DFT results

r²SCAN with spin–orbit coupling + Boltzmann transport with a constant mean free path predicts that Y6Pt13Ga4 in Im-3m (r2SCAN structure) (remark: the same calculation in r2SCAN missed its lab check; the mean Hall coefficient's sign depends on the scattering that is assumed) has an apparent carrier concentration from the magnitude of the mean Hall coefficient at 295 K of 3.46 ×10²² cm⁻³ and a Hall mobility at 295 K divided by the mean free path in nm of 0.511 cm²/(V s).
PBEsol (partly with r²SCAN force constants) + T-matrix and Boltzmann transport predicts that a C_Ga center in ZB GaAs (charge +1, no free-carrier scattering, 1e20 defects/cm³) (remark: the same calculation in r2SCAN missed its lab check on dopants that give free carriers; the defect's scattering is probably a little low) has a reduction in lattice thermal conductivity at 300 K of 28 % and a defect-induced thermal resistivity at 300 K of 11 m K/kW.
LC-ωPBE-D3(BJ)/SMD//B3LYP-D4 gives the aqueous cleavage of the Si-N bond of Si(OH)3-NH2 (a cluster model of silicon nitride) by F⁻ (1 further explicit water, etchant at 1 mol/L, associative path) (remark: this method missed its lab check; the change with temperature is unreliable; with so few waters the separated reactants lie too high, so the etchant seems too reactive; ωB97M-V's Si-N barriers are far below those from measured etch rates) a log10 of the per-bond transition state theory rate in s⁻¹ at 80 °C in 1 M etchant of 8.6.
harmonic transition-state theory on rev-vdW-DF2 predicts that the reaction CH2CHCH2* → CH2CHCH* + H* on Ir(211) (remark: this method missed its lab check on barriers) has a log10 of the forward rate constant in s⁻¹ at 200 °C of 7.5, a log10 of the forward rate constant in s⁻¹ at 300 °C of 8.4, a log10 of the forward rate constant in s⁻¹ at 400 °C of 8.9 and a log10 of the reverse rate coefficient in s⁻¹ per surface site at 300 °C, for unit coverages of the reacting species of 7.2.